{"formula": "LiBaCaCuO4", "sg": "Pmmm", "case": "1 + 1 superlattice", "xc": "HSE", "mean bond length at the Ba site for 8-fold coordination [Å]": 2.689}